DFT results

PrPdAl (P-62m); DFT (r2SCAN); interband ε2 (3 eV) 12; interband ε2 (5 eV) 8.5
Li7TaO6 (R3); DFT (r2SCAN); bulk modulus 103 GPa
YZrFe8B2 (P6/mmm); DFT (r2SCAN); magnetisation 1.25 T; spin polarisation at Fermi level -12 %
Sc2IrPt3Si4 (P-4m2); DFT (r2SCAN); electrons per atom (filled shells, Si 3p) 2.9; band centre from the Fermi level (filled shells, Si 3p) -4.65 eV
MgGaAl2 (P4/mmm); DFT (r2SCAN); states at the Fermi level per eV per atom of its element (Ga 4s) 0.077; states at the Fermi level per eV per atom of its element (Ga 4p) 0.27; states at the Fermi level per eV per atom of its element (Al 3p) 0.25
AgSnP14 (Pnma); DFT (r2SCAN); formation energy 0.0 eV/atom
Mg4PtAu (P4/mmm); DFT (r2SCAN); states at Fermi level with spin-orbit coupling 0.33 per eV per atom
Na2H2P2O6·6H2O (C2/c); hybrid DFT (HSE06); calculated band gap 6.8 eV
Na3Tl4AgCl8 (R-3m); r2SCAN+rVV10; energy above hull 38 meV/atom; cohesive energy 3.12 eV/atom; density 5.08 g/cm³; formation energy with spin-orbit coupling -1.417 eV/atom
ZrAuAl (P-6m2); DFT (r2SCAN); quadrupole coupling size (Al) 8.24 MHz; highest NQR line (Al) 2.47 MHz
Ba2CuGe (R3m); r2SCAN+rVV10; bulk modulus 16 GPa
K2Mn2C12O12·2H2O (P2_1/c); r2SCAN+rVV10; energy above hull 127 meV/atom; cohesive energy 5.57 eV/atom; density 2.52 g/cm³